DFT results

We ran RPBE on Mn diffusion along the Σ5 (310)[001] symmetric tilt grain boundary in fcc Cu (remark: the same calculation in r2SCAN missed its lab check) and found that its ΔE_seg (reference: most stable solute site in bulk Cu, negative = segregation favored) is -0.37 eV.